Simulation summary

Si dangling bond (backed by two Si and one O) with Sb in place of the Si near the interface of La-doped HfO2/SiO2 on Si(001), d = 0.4 Å into Si, interface 4: lower Si(001)/SiO2; HISS (remark: one site in one model; not checked against measurements); passivation reaction energy (negative if exothermic) exchanging atoms with rhombohedral Sb and Si (Fermi level at mid-gap of Si) -0.12 eV